DFT results

Formula  System  Method  Remark  Result
H/Si(001)-(2×1), H-covered everywhere but the reaction site  reaction PH3(g) → PH2* + H* (dissociative adsorption) at the two atoms of one dimer (bare Si and bare Si), 2.36 nm² supercell  rev-vdW-DF2//r2SCAN+rVV10  not checked against measurements  adsorption energy before reaction, E(adsorbed) − E(separated) -0.98 eV; E(product) − E(separated reactants) -2.28 eV
α-cristobalite SiO2(101) slab with a surface concentration of 4.9 F atoms per nm²  ligand transfer F* + HCl → Cl* + HF, which hands Cl to a top Si atom (originally bonded to 3 O and 1 F), 1.63 nm² supercell  ωB97M-V//r2SCAN+rVV10  not checked against measurements  E_ads of the reactant prior to reaction (more negative = stronger binding) -0.20 eV; ΔE_r from isolated reactants to desorbed products 0.50 eV; ΔE_rxn (separated reactants → adsorbed products, before desorption) 0.30 eV; energy to desorb the gaseous product 0.20 eV